r²SCAN+rVV10 run on Cl adsorbed on clean Au(111), coverage 20.6 nm⁻², surface area of 0.87 nm² per cell (remark: a lower structure may exist; a rebuilt layer, which a real surface needn't reach; from a provisional projection) finished: mean ICOHP of the intact Au–Au back bonds before modification, for surface Au bonded to 1 Cl of the added atoms = -0.66 eV, mean ICOHP of remaining gold–gold back bonds after the modification at surface Au attached to 1 added Cl = -0.69 eV